| crystal | symmetry | system | method | result |
|---|---|---|---|---|
| AgHg2GaTe4 | #121 | - | HSE06 | electron effective mass 0.04 m_0 |
| K2AgCl | #63 | - | PBEsol | formation enthalpy -0.9 eV/atom |
| CrAsSiO | #59 | AFM ↑↓↑↓ | r²SCAN | net magnetic moment μ 0.0 Bohr magnetons per atom |
| Ta5W2 | C2/m | - | HSE06 | atomic volume 17 Å³/atom |
| CaAuBi | #194 | P = 2 GPa | r²SCAN+D3(BJ)-ATM | calculated E_gap 0.0 eV |
| CaMg2S3 | C2/m | - | DD-r²SCANH | calculated E_gap 4.9 eV |
| Si3C2Sn | #156 | +0.75% isotropic strain within the (0001) plane | r²SCAN+D3(BJ)-ATM+SOC | atomic volume 15 Å³/atom |
| UCo2In | #225 | - | MACE-MPA-0 (machine-learned potential) | formation enthalpy 0.0 eV/atom |